Computed values

DFT-r2SCAN run on Ge [Fd-3m], interstitial He at the Lomer edge dislocation, Burgers vector 1/2⟨110⟩, line along ⟨110⟩, glide plane (001), core structure: 5/7 ring, one defect per 16.1 Å of line (remark: the crystal between the cell's cores is strongly sheared) finished: distance from He to its nearest atom (in the bulk, charge 0) = 2.51 Å, Löwdin charge of He (in the bulk, charge 0) = 0.05 e, relaxation volume (in the bulk, charge 0) = 4.7 Å³